Q: What does at 10600 nm, r2SCAN carried to HSE06's gap by Miller's rule give for Li<sub>2</sub>ZnSiTe<sub>4</sub> (space group #121) (wavelength: 10600)?
A: The largest phase-matched effective d at 10600 nm is 19.88 pm/V, the phase-matched d²/n³ at 10600 nm is 27.582 pm²/V², the powder's d at 10600 nm is 16.86 pm/V and the largest d for like polarisations at 10600 nm is 23.04 pm/V.